compound & symmetry & theory & result \\
\hline
ZrSeS & P3m1 & r2SCAN+rVV10 & main component V$_{zz}$ of the EFG tensor at S 0.38 ×10²¹ V/m²; EFG asymmetry parameter η at the S site 0.00; S quadrupolar coupling magnitude 0.633 MHz; maximum sulfur nuclear quadrupole resonance (NQR) frequency 0.316 MHz \\
Li3PmBi2 & P-3m1 & DFT (r2SCAN) & main component V$_{zz}$ of the EFG tensor at Bi 2.61 ×10²¹ V/m²; EFG asymmetry parameter η at the Bi site 0.00; Bi quadrupolar coupling magnitude 26.7 MHz; maximum bismuth nuclear quadrupole resonance (NQR) frequency 4.44 MHz \\
CuS$_4$Ta$_2$ & P3m1 & r2SCAN+rVV10 & main component V$_{zz}$ of the EFG tensor at Cu -4.34 ×10²¹ V/m²; EFG asymmetry parameter η at the Cu site 0.00; Cu quadrupolar coupling magnitude 23.1 MHz; maximum copper nuclear quadrupole resonance (NQR) frequency 11.5 MHz \\
BaGaInPd & R3m & DFT (r2SCAN) & main component V$_{zz}$ of the EFG tensor at Ga 10.8 ×10²¹ V/m²; EFG asymmetry parameter η at the Ga site 0.00; Ga quadrupolar coupling magnitude 44.7 MHz; maximum gallium nuclear quadrupole resonance (NQR) frequency 22.3 MHz \\
CrTiGeO6 & P42nm & r2SCAN+U & main component V$_{zz}$ of the EFG tensor at Cr -9.28 ×10²¹ V/m²; EFG asymmetry parameter η at the Cr site 0.24; Cr quadrupolar coupling magnitude 33.6 MHz; maximum chromium nuclear quadrupole resonance (NQR) frequency 17.0 MHz; main component V$_{zz}$ of the EFG tensor at Ti 2.33 ×10²¹ V/m²; EFG asymmetry parameter η at the Ti site 0.04 \\
PdBi2 & I4/mmm & r2SCAN+rVV10 & main component V$_{zz}$ of the EFG tensor at Pd -1.84 ×10²¹ V/m²; EFG asymmetry parameter η at the Pd site 0.00; Pd quadrupolar coupling magnitude 29.3 MHz; maximum palladium nuclear quadrupole resonance (NQR) frequency 8.79 MHz; main component V$_{zz}$ of the EFG tensor at Bi 1.63 ×10²¹ V/m²; EFG asymmetry parameter η at the Bi site 0.00 \\
AgF$_5$Zn$_2$ & Cmcm & DFT (r2SCAN) & main component V$_{zz}$ of the EFG tensor at Ag -6.81 ×10²¹ V/m²; EFG asymmetry parameter η at the Ag site 0.79; main component V$_{zz}$ of the EFG tensor at Zn -1.65 ×10²¹ V/m²; EFG asymmetry parameter η at the Zn site 0.17; Zn quadrupolar coupling magnitude 4.86 MHz; maximum zinc nuclear quadrupole resonance (NQR) frequency 1.45 MHz \\
NbTaTi$_4$ & P-1 & DFT (r2SCAN) & main component V$_{zz}$ of the EFG tensor at Ta 3.41 ×10²¹ V/m²; EFG asymmetry parameter η at the Ta site 0.30; Ta quadrupolar coupling magnitude 261 MHz; maximum tantalum nuclear quadrupole resonance (NQR) frequency 55.5 MHz; main component V$_{zz}$ of the EFG tensor at Nb 6.76 ×10²¹ V/m²; EFG asymmetry parameter η at the Nb site 0.54 \\